Simulation summary

DFT (PBE) gives a MoCo6Si6(10-11) slab (space group P6/mmm) (11.0-Å-thick slab) an average DOS within approximately ±0.2 eV of the Fermi level of 0.757 states/eV per atom.
PET-OMat-S (machine-learned potential) predicts that Zr2Hf2CN3 (space group R3m) has an E_form of -1.63 eV atom⁻¹.
DFT (LDA) gives a CrNaSe2(11-20) slab (space group R-3m) (3.7-Å-thick slab) a net magnetization of 0.75 μ_B/atom.
DFT (PBEsol) gives a SnNa4S4(001) slab (space group P-421c) (3.5-Å-thick slab) a conduction band minimum below the vacuum level of 3.42 eV.
MACE-MPA-0 (machine-learned potential) predicts that a NiPdGeSi(110) slab (space group Pmm2) (9.4-Å-thick slab) has an E_surf of 0.64 J/m^2.
In experiments on NiSi (orthorhombic, Pnma), the density is 5.97 g/cm³ (calculated from X-ray lattice constants). DFT (PBEsol) predicts that epsilon-FeSi-type NiSi has a length of lattice vector a of 4.469 angstrom, a calculated density of 6.457 g/cm³, a mean nearest-neighbour distance of 2.342 angstrom and a smallest interatomic separation of 2.342 angstrom.
AM05 predicts that a neutral Ba self-interstitial (Ba_i) in TiBa2O4 (space group I4/mmm) (35-atom cell, μ_i = μ_i(pure element)) (remark: doubtful: it includes the strain energy of another functional's geometry) has a defect formation enthalpy ΔH_f of 4.81 eV.
DFT (PBE) gives AuK5Sb2 (space group R-3m) an E_form of -0.48 eV atom⁻¹.